When EuPt (space group P63/mmc) is calculated with HSE06, the elastic constant C13 is 44.59 GPa, the elastic constant C33 is 139.1 GPa, the elastic constant C44 is 26.38 GPa, the largest spin moment on one atom is 6.963 μB, the Poisson's ratio (Hill average) is 0.313 and the longitudinal speed of sound in a polycrystal is 3.009 km/s.